DFT results

BN (space group F-43m), interstitial F, charge -1, no free-carrier scattering, 1e20 defects/cm³ / r2SCAN + T-matrix and Boltzmann transport (remark: this method missed its lab check on dopants that give free carriers; the defect's scattering is probably a little low) / lattice thermal conductivity at 300 K (free paths limited by boundaries to 20 nm): 50.0 W/(m K) / lattice thermal conductivity at 300 K (free paths limited by boundaries to 100 nm): 110 W/(m K) / lattice thermal conductivity at 300 K (free paths limited by boundaries to 1000 nm): 196 W/(m K)
cubic GaP, substitutional Sb on the Ga site, q = +2, without phonon-carrier scattering / PBEsol (partly with r2SCAN force constants) + T-matrix and Boltzmann transport (remark: the same calculation in r2SCAN missed its lab check on dopants that give free carriers; the defect's scattering is probably a little low) / lattice thermal conductivity at 300 K (1e17 defects/cm³): 96.8 W/(m K) / lattice thermal conductivity at 300 K (1e18 defects/cm³): 95.7 W/(m K) / lattice thermal conductivity at 300 K (1e19 defects/cm³): 86.3 W/(m K) / lattice thermal conductivity at 300 K (1e20 defects/cm³): 53.6 W/(m K) / lattice thermal conductivity at 300 K (1e21 defects/cm³): 22.6 W/(m K)
β-Ga$_{2}$O$_{3}$ (space group No. 12), substitutional Nb on the Ga site, 1×10²⁰ defects per cm³ on octahedral gallium sites, each of charge +2, ignoring scattering by free electrons and holes, mean over crystal directions / r2SCAN + T-matrix and Boltzmann transport (remark: this method missed its lab check on dopants that give free carriers; the defect's scattering is probably a little low) / lattice thermal conductivity at 300 K (with only the defect's force-constant change): 15.5 W/(m K)
baddeleyite (ZrO$_{2}$), substitutional H on the O site, 3-fold O site, q = +1, 1e20 cm⁻³ defects, no phonon-carrier scattering, isotropic average / PBEsol (partly with r2SCAN force constants) + T-matrix and Boltzmann transport (remark: the same calculation in r2SCAN missed its lab check on dopants that give free carriers; the defect's scattering is probably a little low; the host's anharmonic force constants fit less well than usual) / lattice thermal conductivity at 300 K (with only the defect's force-constant change): 10.1 W/(m K)